Simulation summary

Within HSE06 ΔSCF on r²SCAN+rVV10 geometries, a surface Hf atom (bonded to 6 O, and to I of the adsorbate; 1.4 Å below the adsorbate-free surface's top heavy atom; one of 4 alike) beside reacted TiI4 (split into I3Ti (on Hf and O) and I (on Hf)) on bare monoclinic HfO2(-111) (coverage 0.76 per nm²) (remark: its lab check passed, but had no case like this; other products may be lower; less sure for a transition metal in a compound) is found to have a core-level Hf 4f7/2 binding-energy shift (relative to the substrate's own line) of 0.18 eV.